Crystal  Functional  Remark  Energy of the substitutional Mn above the most stable state of Mn there [eV]  Energy of the pair of substitutional Mn and a vacancy on Cu sites above the most stable state of Mn there [eV]  Energy of the Mn interstitial or interstitialcy above the most stable state of Mn there [eV]
Mn diffusion along the Σ27 (115)[1-10] symmetric tilt grain boundary in fcc Cu  DFT-PBEsol  the same calculation in r2SCAN missed its lab check  0.00  0.97  1.60